amorphous Ga-Zn-O with Ga:Zn = 5:1, Ga atom (with a share of the trapped electrons; neighbours O at 1.97, 1.98, 1.99 and 2.05 Å; nearest metal Ga at 2.64 Å; 1.64 Å from the defect) at an O vacancy (charge 0; the missing O was bonded to 3 Ga; nearest metals Ga at 1.6 Å, Ga at 1.6 Å, Ga at 2.3 Å, Ga at 3.3 Å and Ga at 3.7 Å) | r2SCAN (remark: a learned potential made the glass) | gain of s electrons in the atom's sphere (relative to the same atom without the defect): 0.07
α-cristobalite SiO2(101) with 4.9 single silanols per nm², band of the O-H stretch of OH bonded to Hf (the 3rd highest in wavenumber of 3 such; one mode per cell) at the reacting site before the step Hf-O-H* + SiH3(NiPr2) → Hf-O-SiH3* + HNiPr2 (earlier: HfCl4 binds at O-H and loses Cl as HCl, then H2O replaces the grafted group's Cl with OH, releasing HCl (three times)), 1.6 nm² cell | PBEsol | mean length of the stretching bonds: 0.973 Å
gas-phase dissociative ionization e⁻ + SnMe(vinyl) → SnMe⁺ + C2H3 + 2 e⁻ | ωB97M-V//ωB97X-D3(BJ) (remark: not checked against measurements) | thermochemical threshold energy at 0 K: 9.50 eV
otherwise H-covered Si(110), band of the antisymmetric Si-H stretch of SiH2 bonded to Cl and Si (one mode per cell) at the reacting site after the step SiH2Cl2(g) → SiH2Cl* + Cl* (at two bonded surface atoms (bare Si and bare Si)), 1.3 nm² cell | r2SCAN+rVV10 (remark: the product may have lower forms) | mean length of the stretching bonds: 1.479 Å | Cartesian force constant between the bond's two atoms (along the bond): 17.1 eV/Å²
aqueous conversion of [Sn(OH)2(H2O)4]²⁺ (octahedral, singlet) to [Sn(OH)2(H2O)5]²⁺ (pentagonal bipyramidal, singlet), balanced by liquid water | LC-ωPBE-D3(BJ)/SMD//B3LYP-D4 with no outer waters (remark: not checked against measurements) | standard Gibbs energy change at 25 °C: 19.0 kJ/mol
EtSH adsorbed on bare amorphous InGaZnO4, coverage 0.86 per nm², intact | r2SCAN+rVV10 (remark: one small patch, and a learned potential made the glass; at best metastable, as a reacted form is lower in r2SCAN+rVV10) | deformation energy of the surface: 0.25 eV | deformation energy of the adsorbate: 0.02 eV | interaction energy of the deformed adsorbate and surface: -1.45 eV | nonlocal dispersion term of the adsorption energy: -0.31 eV
H⁻ production by DEA to gas-phase C₂H₅I with CH₃CHI as the neutral fragment, parent molecule: iodoethane | PBE0-D3(BJ)//ωB97X-D3(BJ) (remark: not checked against measurements) | thermochemical threshold energy at 0 K: 3.42 eV
bare Rh(111) slab, surface Rh atom (bonded to 9 Rh, and to N of the adsorbate; 0.1 Å above the adsorbate-free surface's top heavy atom) beside intact adsorbed NH3, coverage 1.01 per nm² | r2SCAN on r2SCAN+rVV10 geometries | Bader charge of Rh (ground state): 0.11 e | Bader charge of Rh (with the core hole, counting its charge): -0.01 e